1. NaZnPO4 (P21/c), N on O's site, site 4e at 0.31 0.64 0.09: r²SCAN with HSE06 band edges number of singly occupied orbitals in the +1 charge state 2, number of singly occupied orbitals in the 0 charge state 1, number of singly occupied orbitals in the -1 charge state 0.00
2. orthorhombic Si₂(CN₂)N₂ (Aea2, no. 41), Sn substitutional on C: r²SCAN with HSE06 band edges (remark: further charges may be stable) number of singly occupied orbitals in the +2 charge state 0.00, number of singly occupied orbitals in the +1 charge state 1, number of singly occupied orbitals in the 0 charge state 0.00, number of singly occupied orbitals in the -1 charge state 1, number of singly occupied orbitals in the -2 charge state 0.00
3. triclinic NaPO₃ (P1̄, no. 2), Li in an interstitial position: r²SCAN with HSE06 band edges (remark: further charges may be stable) number of singly occupied orbitals in the +1 charge state 0.00, number of singly occupied orbitals in the 0 charge state 1
4. monoclinic Ca₄Ta₂O₉ (P2₁/c, no. 14), vanadium substitutional on Ta, at (0.17, 0.51, 0.34) on a 4e lattice site: r²SCAN with HSE06 band edges (remark: further charges may be stable) number of singly occupied orbitals in the 0 charge state 0.00, number of singly occupied orbitals in the -1 charge state 1, number of singly occupied orbitals in the -2 charge state 2, number of singly occupied orbitals in the -3 charge state 3
5. periclase (MgO), In substitutional on Mg: r²SCAN with HSE06 band edges (remark: further charges may be stable) number of singly occupied orbitals in the +1 charge state 0.00, number of singly occupied orbitals in the 0 charge state 1
6. tetragonal HfTiO₄ (I4̄m2, no. 119), Hf vacancy defect: r²SCAN with HSE06 band edges (remark: further charges may be stable; By its imaginary polar vibration the perfect crystal would distort at 0 K, and these numbers are for the undistorted form) number of singly occupied orbitals in the +2 charge state 2, number of singly occupied orbitals in the +1 charge state 1, number of singly occupied orbitals in the -4 charge state 0.00
7. trigonal Cu₂InGaO₄ (P3̄m1, no. 164), In on the Cu site: r²SCAN with HSE06 band edges (remark: further charges may be stable) number of singly occupied orbitals in the +2 charge state 0.00, number of singly occupied orbitals in the +1 charge state 1, number of singly occupied orbitals in the 0 charge state 0.00
8. orthorhombic Cd₄TeSe₃ (Pmm2, no. 25), Se on the Cd site, site 1a: 0 0 0: r²SCAN+rVV10 with HSE06 band edges number of singly occupied orbitals in the +2 charge state 0.00, number of singly occupied orbitals in the +1 charge state 1, number of singly occupied orbitals in the 0 charge state 0.00